Calculated properties

Within r2SCAN, Al migration by the interstitial mechanism in α-quartz GeO2 (space group P3121) (path: the lowest for long-range travel, charge +1) (remark: not checked against measurements) is found to have an Em(ΔV/V0 = -1.5%, hydrostatic strain) of 2.447 eV, an Em(ΔV/V0 = +1.5%, hydrostatic strain) of 2.676 eV, a hopping barrier for (001) biaxial strain of -2% of 2.327 eV, a hopping barrier for (001) biaxial strain of +2% of 2.808 eV, a diffusion barrier for the most favourable orientation under uniaxial [100] loading, strain -1% of 2.495 eV and a diffusion barrier for the most favourable orientation under uniaxial [100] loading, strain +1% of 2.577 eV.

Sb_{i} diffusion in theta-Al2O3 (path: the lowest for long-range travel along one line, charge -1) was studied in r2SCAN (remark: not checked against measurements), where its Em(ΔV/V0 = -1.5%, hydrostatic strain) equals 0.386 eV, its Em(ΔV/V0 = +1.5%, hydrostatic strain) equals 0.258 eV, its hopping barrier for (001) biaxial strain of -2% equals 0.367 eV, its hopping barrier for (001) biaxial strain of +2% equals 0.334 eV, its Em under [100] uniaxial stress at -1% strain equals 0.322 eV and its Em under [100] uniaxial stress at +1% strain equals 0.317 eV.

Within r2SCAN, Ca_{i} diffusion in zinc-blende BAs (path: the lowest for long-range travel, charge +2) (remark: not checked against measurements) is found to have an Em(ΔV/V0 = -1.5%, hydrostatic strain) of 2.351 eV, an Em(ΔV/V0 = +1.5%, hydrostatic strain) of 2.269 eV, a lowest migration barrier over all orientations under -2% biaxial strain in the (001) plane of 2.376 eV, a lowest migration barrier over all orientations under +2% biaxial strain in the (001) plane of 2.210 eV, a diffusion barrier for the most favourable orientation under uniaxial [110] loading, strain -1% of 2.229 eV and a diffusion barrier for the most favourable orientation under uniaxial [110] loading, strain +1% of 2.189 eV.

K migration by the interstitial mechanism in wurtzite BeO (space group P63mc) (path: the lowest for long-range travel within one plane, charge +1) was studied in r2SCAN (remark: a rival form or path lies close; not checked against measurements), where its Em(ΔV/V0 = -1.5%, hydrostatic strain) equals 1.142 eV, its Em(ΔV/V0 = +1.5%, hydrostatic strain) equals 1.134 eV, its hopping barrier for (001) biaxial strain of -2% equals 0.636 eV, its hopping barrier for (001) biaxial strain of +2% equals 1.586 eV, its diffusion barrier for the most favourable orientation under uniaxial [100] loading, strain -1% equals 1.038 eV and its diffusion barrier for the most favourable orientation under uniaxial [100] loading, strain +1% equals 1.224 eV.

Within r2SCAN, He_{i} diffusion in cubic BN (space group No. 216) (path: the lowest for long-range travel, charge 0) (remark: not checked against measurements) is found to have an Em(ΔV/V0 = -1.5%, hydrostatic strain) of 2.450 eV, an Em(ΔV/V0 = +1.5%, hydrostatic strain) of 2.336 eV, a lowest migration barrier over all orientations under -2% biaxial strain in the (001) plane of 2.495 eV, a lowest migration barrier over all orientations under +2% biaxial strain in the (001) plane of 2.257 eV, a diffusion barrier for the most favourable orientation under uniaxial [110] loading, strain -1% of 2.351 eV and a diffusion barrier for the most favourable orientation under uniaxial [110] loading, strain +1% of 2.291 eV.